According to transition-state theory on optB88-vdW//r2SCAN+rVV10, MoCl5 adsorbed on β-Si3N4(0001) with 6.0 OH and 6.0 NH per nm² (1.50 nm² cell, gas at 10 Pa) (remark: not checked against measurements; includes a surface proton's move; the slab has a lower form) has a log10 of the equilibrium fractional coverage by the intact molecule at 250 °C, ignoring reactions of 0.0. At the PBEsol ΔSCF on r2SCAN+rVV10 geometries level, a surface Co atom (bonded to 9 Co, and to O of the adsorbate; 0.2 Å above the adsorbate-free surface's top heavy atom; one of 6 alike) beside reacted MeSO3H (split into CH3O2S (on Co) and OH (on Co)) on bare Co(0001) (coverage 1.19 per nm²) (remark: its lab check passed, but had no case like this; other products may be lower; about the mean of a spin-split line) shows a cobalt 2p3/2 core-electron binding energy shift (ΔCEBE) from the same level in the substrate of -0.19 eV. At the GGA-PBEsol level, Ruddlesden-Popper Sr4Ti3O10 ((001) film at -1% biaxial strain, space group Cmce, the ideal Ruddlesden-Popper cell's axes a ≤ b, single domain at 0 K and fixed strain) (remark: the same calculation in r2SCAN+rVV10 missed its lab check) shows a minimum principal static relative permittivity of 45.8, a middle eigenvalue of ε_static of 155 and a largest principal component of the total (electronic + ionic) static dielectric tensor of 163. According to r²SCAN, hexagonal ZrP in P63/mmc (r2SCAN structure) has a vF (Fermi-surface average) of 5.30 ×10⁵ m/s. At the GGA-PBEsol level, cubic SrIrP in P2_13 (r²SCAN geometry) shows a vF (Fermi-surface average) of 4.82 ×10⁵ m/s. According to r2SCAN+rVV10, a ferroelectric Pca2_1 Hf0.5Zr0.5O2(111) film sandwiched between Ru(0001) electrodes under short-circuit conditions (6 cation planes thick, ordered alloy, hcp Ru strained to fit the film, abrupt single-domain model, polarization counted from cubic fluorite, with 1/2 N added for each outermost cation at its top interface, polarized away from the top interface, at the interface that the polarization points away from) (remark: not checked against measurements) has an areal density of Hf(film)–Ru(electrode) contacts of 13.3 per nm², a min. contact length (film Hf to electrode Ru) of 3.07 Å, a mean contact distance between the film's hafnium and the electrode's ruthenium atoms of 3.49 Å, an areal density of Zr(film)–Ru(electrode) contacts of 13.3 per nm², a min. contact length (film Zr to electrode Ru) of 3.30 Å and a mean contact distance between the film's zirconium and the electrode's ruthenium atoms of 3.56 Å. At the r2SCAN+rVV10 level, Ir cluster with 6 atoms on Ir(111) (no reaction with the surface) (remark: this method missed its lab check; the program warned about an electronic state) shows an energy of the heaped or upright form less the flat-lying form of 1.01 eV. At the RPBE//r2SCAN+rVV10 level, the ligand transfer O* + CCl4 → O-CCl3* + Cl*, which hands Cl to a top Ti atom (originally bonded to 5 O) on pristine rutile TiO2(110) (surface area of 1.15 nm² per cell) (remark: not checked against measurements; sensitive to the slab's thickness; the saddle may be that of another motion) shows a reaction barrier with respect to the adsorbed reactant of 1.06 eV, a TS energy relative to separated reactants of 1.51 eV and an overall activation energy, taken as the largest climb from any state to a later one of 1.51 eV. At the r²SCAN level, the Lomer edge dislocation in BN in F-43m (Burgers vector 1/2⟨110⟩, line along ⟨110⟩, glide plane (001), lowest core structure found, dipole array with cores 11 Å apart) (remark: not checked against measurements; depends a little on where the elastic correction puts the line; the crystal between the cell's cores is strongly sheared) shows a mean core energy of the B and N cores for a core radius of one Burgers vector of 1.230 eV/Å. According to ωB97X-D3(BJ), the product complex of the gas-phase reaction Si(CH3)2(N(CH3)2)2 + Si(NH2)4 → Si(CH3)2(NH2)(N(CH3)2) + Si(NH2)3(N(CH3)2) (singlet; second reactant: a molecular model of an amino group; surface modeled: silicon nitride) has a Si–N distance for the longer bond formed in the reaction of 1.73 Å and a Mayer bond order of the longer Si-N bond formed in the reaction of 1.02. At the r²SCAN level, w-AlN:Sc with Sc at 41.7% of cation sites (ε = -3% (biaxial), (0001) film, Al28Sc20N48 SQS supercell, collective wurtzite-to-wurtzite inversion via the layered-hexagonal geometry) shows a ferroelectric polarization Ps along c, half of the total reversal 2P_s of 124.1 μC/cm². According to HSE06 on r2SCAN geometries, an O atom (bonded to 1 In and 2 Ga; 2.92 Å from the defect) at interstitial H (charge -1; as H on metal; nearest metals Zn at 1.6 Å, In at 2.1 Å, Ga at 2.7 Å, Zn at 2.8 Å and In at 3.2 Å) in amorphous multicomponent oxide with In, Ga and Zn cations in a mole ratio of 2:1:1 (remark: such values missed their lab check; a learned potential made the glass; usually not the lowest form at this charge) has an electric quadrupole coupling constant C_Q of the O-17 nucleus of 5.84 MHz. According to LAK, Ba5Pb3 in I4/mcm (r2SCAN structure) (remark: the structure isn't fully relaxed) has a ρλ along the a axis at constant λ of 92.0 ×10⁻¹⁶ Ω m², a ρλ along the c axis at constant λ of 252 ×10⁻¹⁶ Ω m² and a ρ×λ figure of merit (constant mean free path, from the isotropic average of the conductivity tensor) of 117 ×10⁻¹⁶ Ω m². At the PBEsol on r2SCAN geometries level, Mn on Al's site at the antiphase boundary on (110) in RuAl in Pm-3m (with a shift of 1/2[1-11], after sliding sideways from the ideal structure) (remark: not checked against measurements) shows an E_seg at the site nearest the fault plane, negative for binding of 0.017 eV. At the optB88-vdW//r2SCAN+rVV10 level, the reaction C6H13S* → C6H13* + S* at a full inhibitor layer of hexanethiol (bound by HexSH → C6H13S* + ½ H2; 5.7 per nm²) on clean Ru(0001) (A = 1.57 nm² per cell) (remark: r2SCAN+rVV10 missed its lab check on layers' densities and losses) shows an activation barrier of 0.65 eV. At the rev-vdW-DF2//r2SCAN+rVV10 level, the reaction O-H* + SiMe2(NMe2)2 → O-SiMe2(NMe2)* + HNMe2 (first ligand exchange) on SiO2(101) surface (α-cristobalite) bearing 4.9 OH/nm² as single silanols (A = 1.63 nm² per surface cell) (remark: r2SCAN+rVV10 missed its lab check on barriers; a higher saddle may lie on the way; includes a rearrangement after desorption) shows an energetic span δE, max(Ej − Ei) with state j after state i, desorption included of 0.53 eV.